Na5PF2 (space group P4/mmm), at 9 GPa
functional: r2SCAN+D3(BJ)
remark: doubtful
electronic DOS in a window of about ±0.2 eV centered on the Fermi energy: 0.073 states/eV per atom

tetragonal KSbF6 (space group P4_2/mcm), at 10 GPa
functional: WC
electron effective mass m*: 0.94 m_0

cubic perovskite AlBiO3, at 2 GPa
functional: PBEsol+D3
computed energy band gap: 1.41 eV

tetragonal TiBaO3
functional: DFT-PBEsol
theoretical density: 6.119 g/cm³
mean nearest-neighbour (NN) spacing: 2.083 angstrom
lattice constant a: 3.955 angstrom
unit cell dimension c: 4.045 angstrom
average Ba-site bond length (12 nearest neighbors): 2.819 angstrom
experimental value: density = 5.9 g/cm³, a = 3.992, c = 4.036 Å (tetragonal, bulk)